| Crystal | Space group | Case | Functional | Longest distance from B to its first shell of neighbours [Å] | Strain normal to the (100) plane [%] |
|---|---|---|---|---|---|
| BC2As | Pmm2 | +1% biaxial strain in the (100) plane | DFT-PBEsol | 1.700 | -0.283 |